Cs₂CoTlH₆ in Fm3̄m was studied in r²SCAN, where its formation energy per atom equals -0.1 eV/atom. Within r²SCAN, Eu₂AlSiO₆ in C2 is found to have a density of 5.53 g cm⁻³, an energy relative to competing phases of 38 meV per atom, an energy of cohesion of 6.22 eV/atom and an electronic density of states at the Fermi level N(E_F) of 0.80 per eV per atom. Within r²SCAN, Li₂MgHfO₄ in P2/m is found to have a density of 5.85 g cm⁻³, an energy relative to competing phases of 63 meV per atom and an energy of cohesion of 5.76 eV/atom. Within r2SCAN+rVV10, BaFe₂Sb₂ in I4/mmm is found to have a calculated bandgap of 0.0 eV.